Ba7YbO2(O2)7 [Cm] was studied in PBE0, where its density equals 5.83 g/cm3 and its E_hull (compound itself excluded from the hull) equals 108 meV per atom.